Simulation summary

Mg₂Hg₂ZnS₅ (space group I4̄m2); PBEsol; E_f: -0.80 eV atom⁻¹
Cs₂BaH₄ (space group I4/mmm); PET-MAD-S 1.6+D3(BJ) (machine-learned potential); E_f: -0.35 eV atom⁻¹
Cd₂HgSeTe₂ (space group C2); optB88-vdW; mean atomic volume: 30.0 Å³ per atom
RbIF₂ (space group C2/m); r²SCAN; maximum zone-centre vibrational frequency of the computational cell: 443.5 cm^-1
SrRhP (space group P6̄m2); MACE-MPA-0 (machine-learned potential); lowest Γ-point phonon frequency excluding acoustic modes (imaginary reported as negative): 101.6 cm^-1
BaSrGe₂O₆ (space group Fm3̄m); PBEsol+D3(BJ); E_f: -2.51 eV atom⁻¹
Mn₂AsPSe₈ (space group P1̄); HSEsol; magnetization M: 0.41 μB per atom
MgBiO3 (space group R-3); BEEF-vdW; compression modulus: 110 GPa